First-principles data

formula, symmetry, functional, electronic DOS in a window of about ±0.2 eV centered on the Fermi energy [states/eV per atom], avg. Fermi velocity vF [10⁵ m/s], maximum local spin moment [Bohr magnetons]
RuNiPd, Fmm2, AM05, 1.746, 2.748, 0.001